Calculated properties

Within r2SCAN, InScTeSe in Pm (1/1 SL) (remark: doubtful: it includes the strain energy of another functional's geometry) is found to have a formation energy of -1.17 eV per atom.
the Au-Al-Sn compound AuAlSn in P42/mmc (1/1 SL) was studied in r2SCAN, where its bulk modulus equals 86 GPa.